| Compound | Case | Method | Remark | Result |
|---|---|---|---|---|
| a shorted capacitor of tetragonal (P4mm) PbZr0.5Ti0.5O3 (001) between TiN(001) electrodes | 17 cation planes thick, ending in (Zr,Ti)O2, ordered alloy, rock-salt TiN strained to fit the film, abrupt single-domain model | r2SCAN+rVV10 | not checked against measurements; the electrode is strained by up to 5.5%; carriers spilled into the film in r2SCAN+rVV10, so barriers and fields reflect a pinned band edge, not the interface | zero-field out-of-plane polarisation of the structure at the centre of the film 79.3 μC/cm²; electric displacement at the centre of the film 78.3 μC/cm² |
| a shorted capacitor of polar (Pca21) Hf0.5Zr0.5O2 (001) between Ti-ended TiN(111) electrodes | 8 cation planes thick, ordered alloy, rock-salt TiN strained to fit the film, abrupt single-domain model, polarization counted from cubic fluorite, with 1/2 H added for each outermost cation at its top interface, polarized away from the top interface | r2SCAN+rVV10 | not checked against measurements; the film became distorted at an interface | zero-field OOP polarization of the mid-film geometry (ref. cubic fluorite) 48.8 μC/cm²; electric displacement at the centre of the film 47.2 μC/cm²; relative change in out-of-plane lattice spacing from bulk to film center at the same in-plane lattice 0.2 %; average out-of-plane polar off-centering of cations relative to anions in the bulk 0.29 Å |
| shorted FeCAP made of (001)-oriented Pca21 Hf0.5Zr0.5O2 and Mo(110) electrodes | 8 cation planes thick, ordered alloy, bcc Mo strained to fit the film, abrupt single-domain model, polarization counted from cubic fluorite, with Mg in place of all the outermost cations and 1 O removed for each outermost cation at its top interface, polarized away from the top interface | r2SCAN+rVV10 | not checked against measurements; the film became distorted at an interface | zero-field OOP polarization of the mid-film geometry (ref. cubic fluorite) 43.6 μC/cm²; electric displacement at the centre of the film 40.7 μC/cm²; relative change in out-of-plane lattice spacing from bulk to film center at the same in-plane lattice 0.2 %; average out-of-plane polar off-centering of cations relative to anions in the bulk 0.29 Å |